Computed values

crystal & symmetry & system & functional & result \\
\hline
MgCdSSe & R3m & on the lattice of MgPbSSe & DFT-PBE & average distance from each atom to its closest neighbor 2.724 angstrom; mean bond length between the Cd site and its 6 nearest neighbours 2.933 angstrom \\
rhombohedral Ti₂CN & No. 166 & (0001)-plane biaxial strain: +3%, cell clamped out of plane & DFT-PBEsol & average distance from each atom to its closest neighbor 2.165 angstrom; shortest Ti–X distance (X in the first shell) 2.163 angstrom; largest Ti–ligand distance in the first coordination shell 2.171 angstrom \\
orthorhombic ordered Sn₀.₅Si₀.₅O₂ & No. 65 & (100)-plane biaxial strain: +1.6%, cell clamped out of plane & DFT-PBE & average distance from each atom to its closest neighbor 1.869 angstrom; shortest Sn–X distance (X in the first shell) 2.050 angstrom; largest Sn–ligand distance in the first coordination shell 2.143 angstrom \\
rock-salt CaS & - & (111)-plane biaxial strain: +2.4%, cell clamped out of plane & DFT-PBE & average distance from each atom to its closest neighbor 2.901 angstrom; shortest S–X distance (X in the first shell) 2.901 angstrom; largest S–ligand distance in the first coordination shell 2.901 angstrom \\
ordered AlSe₀.₅S₀.₅ & - & two-dimensional (2D) nanosheet, ε_biax = +0.75% in plane & DFT-PBEsol & average distance from each atom to its closest neighbor 2.390 angstrom; thickness excluding van der Waals radii 4.816 angstrom; shortest S–X distance (X in the first shell) 2.347 angstrom; largest S–ligand distance in the first coordination shell 2.347 angstrom \\
PtSSe & - & two-dimensional (2D) nanosheet, ε_biax = -3% in plane & DFT (r2SCAN) & average distance from each atom to its closest neighbor 2.408 angstrom; thickness excluding van der Waals radii 2.783 angstrom; shortest Se–X distance (X in the first shell) 2.479 angstrom; largest Se–ligand distance in the first coordination shell 2.487 angstrom \\
monoclinic Li₂GaVO₄ & No. 12 & constrained to the Li₂GaAlO₄ lattice & DFT-PBEsol & average distance from each atom to its closest neighbor 2.008 angstrom; mean bond length between the V site and its 6 nearest neighbours 1.997 angstrom \\
rhombohedral Ba₂OTe & No. 166 & (112̄0)-plane biaxial strain: +1.5%, cell clamped out of plane & DFT-PBE & average distance from each atom to its closest neighbor 3.058 angstrom; shortest Te–X distance (X in the first shell) 3.414 angstrom; largest Te–ligand distance in the first coordination shell 3.437 angstrom \\
Mo4SSe7 & P3m1 & +2% biaxial strain in the (0001) plane, other dimensions held & r²SCAN+D3(BJ) & average distance from each atom to its closest neighbor 2.522 angstrom; shortest Se–X distance (X in the first shell) 2.537 angstrom; largest Se–ligand distance in the first coordination shell 2.546 angstrom \\
rhombohedral Mg₂HfGeO₆ & No. 146 & constrained to the Mg₂TiGeO₆ lattice & DFT (LDA) & average distance from each atom to its closest neighbor 1.912 angstrom; mean bond length between the Hf site and its 6 nearest neighbours 2.053 angstrom \\
rhombohedral K₃CO₃F & No. 167 & (101̄0)-plane biaxial strain: +2%, cell clamped out of plane & DFT-PBE & average distance from each atom to its closest neighbor 1.989 angstrom; shortest C–X distance (X in the first shell) 1.305 angstrom; largest C–ligand distance in the first coordination shell 1.305 angstrom \\
InGa2PBi2 & I-4m2 & +3% biaxial strain in the (001) plane, other dimensions held & DFT-PBEsol & average distance from each atom to its closest neighbor 2.671 angstrom; shortest P–X distance (X in the first shell) 2.543 angstrom; largest P–ligand distance in the first coordination shell 2.543 angstrom \\